Boltzmann equation in r²SCAN, with Mg's mass set to 65.4 predicts that Mg₂SeS (P-4m2) (temperature: 300, grain: 20, mass of: Mg, mass: 65.4) has a coherence fraction κ_C/(κ_P + κ_C) at 300 K from r2SCAN BTE calculations with one element's mass modified of 0.48 %, a four-phonon contribution to the total scattering rate of heat-carrying phonons at 300 K with one element's mass modified (BTE, r2SCAN) of 10.6 %, a phonon MFP at 50% κ_L accumulation at 300 K from the r2SCAN BTE with the atomic mass of one element modified of 91.7 nm, a lattice thermal conductivity along the a axis at 300 K from the Boltzmann transport equation in r2SCAN with the atomic mass of one element changed of 16.42 W/m·K, a κ_l,b (300 K, BTE, r2SCAN, mass substitution on one element) of 16.42 W/m·K and a r²SCAN Boltzmann transport lattice thermal conductivity κ_lat along c at 300 K with an artificial mass for one element of 13.69 W/m·K.

Boltzmann equation in r²SCAN, with Y's mass set to 45 gives InY₃S₆ (R3) (temperature: 300, mass of: Y, mass: 45.0) a coherence fraction κ_C/(κ_P + κ_C) at 300 K from r2SCAN BTE calculations with one element's mass modified of 11.03 %, a four-phonon contribution to the total scattering rate of heat-carrying phonons at 300 K with one element's mass modified (BTE, r2SCAN) of 6.0 %, a phonon MFP at 50% κ_L accumulation at 300 K from the r2SCAN BTE with the atomic mass of one element modified of 40.9 nm, a lattice thermal conductivity along the a axis at 300 K from the Boltzmann transport equation in r2SCAN with the atomic mass of one element changed of 2.55 W/m·K, a κ_l,b (300 K, BTE, r2SCAN, mass substitution on one element) of 2.55 W/m·K and a r²SCAN Boltzmann transport lattice thermal conductivity κ_lat along c at 300 K with an artificial mass for one element of 2.84 W/m·K.

Boltzmann equation in r²SCAN, with P's mass set to 72.6 gives Ge₃P₄ (P-43m) (temperature: 300, mass of: P, mass: 72.6) a coherence fraction κ_C/(κ_P + κ_C) at 300 K from r2SCAN BTE calculations with one element's mass modified of 0.64 %, a four-phonon contribution to the total scattering rate of heat-carrying phonons at 300 K with one element's mass modified (BTE, r2SCAN) of 5.2 %, a phonon MFP at 50% κ_L accumulation at 300 K from the r2SCAN BTE with the atomic mass of one element modified of 88.8 nm, a lattice thermal conductivity along the a axis at 300 K from the Boltzmann transport equation in r2SCAN with the atomic mass of one element changed of 16.93 W/m·K, a κ_l,b (300 K, BTE, r2SCAN, mass substitution on one element) of 16.93 W/m·K and a r²SCAN Boltzmann transport lattice thermal conductivity κ_lat along c at 300 K with an artificial mass for one element of 16.93 W/m·K.

Boltzmann equation in r²SCAN, with Cu's mass set to 107.9 predicts that GaCuSeS (I2₁2₁2₁) (temperature: 300, mass of: Cu, mass: 107.9) has a coherence fraction κ_C/(κ_P + κ_C) at 300 K from r2SCAN BTE calculations with one element's mass modified of 2.16 %, a four-phonon contribution to the total scattering rate of heat-carrying phonons at 300 K with one element's mass modified (BTE, r2SCAN) of 11.5 %, a phonon MFP at 50% κ_L accumulation at 300 K from the r2SCAN BTE with the atomic mass of one element modified of 157.1 nm, a lattice thermal conductivity along the a axis at 300 K from the Boltzmann transport equation in r2SCAN with the atomic mass of one element changed of 4.51 W/m·K, a κ_l,b (300 K, BTE, r2SCAN, mass substitution on one element) of 4.64 W/m·K and a r²SCAN Boltzmann transport lattice thermal conductivity κ_lat along c at 300 K with an artificial mass for one element of 4.72 W/m·K.

Boltzmann equation in r²SCAN, with Ga's mass set to 54.9 predicts that wolframite-type TaGaO₄ (temperature: 300, mass of: Ga, mass: 54.9) has a coherence fraction κ_C/(κ_P + κ_C) at 300 K from r2SCAN BTE calculations with one element's mass modified of 4.75 %, a four-phonon contribution to the total scattering rate of heat-carrying phonons at 300 K with one element's mass modified (BTE, r2SCAN) of 3.5 %, a phonon MFP at 50% κ_L accumulation at 300 K from the r2SCAN BTE with the atomic mass of one element modified of 39.4 nm, a lattice thermal conductivity along the a axis at 300 K from the Boltzmann transport equation in r2SCAN with the atomic mass of one element changed of 10.02 W/m·K, a κ_l,b (300 K, BTE, r2SCAN, mass substitution on one element) of 6.83 W/m·K and a r²SCAN Boltzmann transport lattice thermal conductivity κ_lat along c at 300 K with an artificial mass for one element of 11.59 W/m·K.

Boltzmann equation in r²SCAN, with Hg's mass set to 24.3 gives HgMgSi₂P₄ (I-4) (temperature: 300, mass of: Hg, mass: 24.3) a coherence fraction κ_C/(κ_P + κ_C) at 300 K from r2SCAN BTE calculations with one element's mass modified of 1.02 %, a four-phonon contribution to the total scattering rate of heat-carrying phonons at 300 K with one element's mass modified (BTE, r2SCAN) of 12.5 %, a phonon MFP at 50% κ_L accumulation at 300 K from the r2SCAN BTE with the atomic mass of one element modified of 186.3 nm, a lattice thermal conductivity along the a axis at 300 K from the Boltzmann transport equation in r2SCAN with the atomic mass of one element changed of 16.27 W/m·K, a κ_l,b (300 K, BTE, r2SCAN, mass substitution on one element) of 16.27 W/m·K and a r²SCAN Boltzmann transport lattice thermal conductivity κ_lat along c at 300 K with an artificial mass for one element of 17.01 W/m·K.

Boltzmann equation in r²SCAN, with Ca's mass set to 24.3 predicts that CaGa10O16 (R3m) (temperature: 300, mass of: Ca, mass: 24.3) has a coherence fraction κ_C/(κ_P + κ_C) at 300 K from r2SCAN BTE calculations with one element's mass modified of 17.07 %, a four-phonon contribution to the total scattering rate of heat-carrying phonons at 300 K with one element's mass modified (BTE, r2SCAN) of 7.5 %, a phonon MFP at 50% κ_L accumulation at 300 K from the r2SCAN BTE with the atomic mass of one element modified of 35.0 nm, a lattice thermal conductivity along the a axis at 300 K from the Boltzmann transport equation in r2SCAN with the atomic mass of one element changed of 4.14 W/m·K, a κ_l,b (300 K, BTE, r2SCAN, mass substitution on one element) of 4.14 W/m·K and a r²SCAN Boltzmann transport lattice thermal conductivity κ_lat along c at 300 K with an artificial mass for one element of 5.78 W/m·K.

Boltzmann equation in r²SCAN+rVV10, with Hg's mass set to 63.5 gives HgMgTe₂ (I-42d) (temperature: 300, mass of: Hg, mass: 63.5) a coherence fraction κ_C/(κ_P + κ_C) at 300 K from r2SCAN BTE calculations with one element's mass modified of 6.78 %, a four-phonon contribution to the total scattering rate of heat-carrying phonons at 300 K with one element's mass modified (BTE, r2SCAN) of 37.9 %, a phonon MFP at 50% κ_L accumulation at 300 K from the r2SCAN BTE with the atomic mass of one element modified of 42.4 nm, a lattice thermal conductivity along the a axis at 300 K from the Boltzmann transport equation in r2SCAN with the atomic mass of one element changed of 1.39 W/m·K, a κ_l,b (300 K, BTE, r2SCAN, mass substitution on one element) of 1.39 W/m·K and a r²SCAN Boltzmann transport lattice thermal conductivity κ_lat along c at 300 K with an artificial mass for one element of 1.39 W/m·K.